C3Si5 (R3m) was studied in r²SCAN, where its ΔHf equals 0.02 eV per atom. BaMgO6Pt2 (Amm2) was studied in r²SCAN, where its electron effective mass equals 1.50 m₀.